DFT results

Q: What does HISS give for the (100) surface of Ba2CrO3F in P4/nmm (5.9 Å film)?
A: The EA is 1.24 eV.

Q: What does LAK give for the (001) surface plane of Pb3SeTe2 in Immm (13.4 Å thin film)?
A: The EA is 3.87 eV.

Q: What does DFT-HSE06 give for the (11-20) surface plane of LiN3 in R-3m (6.5 Å thin film)?
A: The EA is 1.47 eV.

Q: What does HISS give for the (101) surface of Tl2SeI4 in I4/mmm (17.6 Å film)?
A: The EA is 3.64 eV.